Simulation summary

1. monoclinic Sc5Nb2C5 [C2/m, no. 12]: r²SCAN enthalpy of formation -0.59 eV per atom